| crystal | space group | functional | density of states N(E) averaged over approximately E_F ± 0.2 eV [states/eV per atom] | average v_F [10⁵ m/s] | spin polarization near E_F [%] | largest local magnetic moment (spin contribution) [μB] |
|---|---|---|---|---|---|---|
| rhombohedral O2 Sn1 V1 | R-3m, #166 | BLYP | 0.966 | 2.048 | 90.19 | 1.715 |